Simulation summary

AlInSe2 (space group No. 1)
functional: LDA
remark: doubtful: it includes the strain energy of another functional's geometry
excess enthalpy over a mechanical mixture of C2/m InSe and C2/m AlSe: -9.960 meV/atom

Al3InSe4 (space group No. 1)
functional: r2SCAN+D3(BJ)
remark: doubtful: the cell and its end members may not have kept one structure
excess enthalpy over a mechanical mixture of C2/m InSe and C2/m AlSe: -1.153 meV/atom